Computed values

Task: estimate the HSE06 result for the hydrogen interstitial in tetragonal magnesium arsenide (MgAs4) (#92).
Answer: (+/-) defect level above the top of the valence band 1.16 eV and (+/-) defect level below the bottom of the conduction band 0.31 eV

Q: What does r2SCAN with HSE06 band edges give for silicon-site titanium in γ-silicon nitride (#227) (Wyckoff 8a (0.12, 0.12, 0.12), at the chemical potential limit that most favors the defect)?
A: The defect formation energy of the +2 charge state for EF at the valence band edge is 2.30 eV, the defect formation energy of the 0 charge state for EF at the valence band edge is 1.95 eV, the defect formation energy of the -1 charge state for EF at the valence band edge is 6.26 eV and the defect formation energy of the -2 charge state for EF at the valence band edge is 11.80 eV.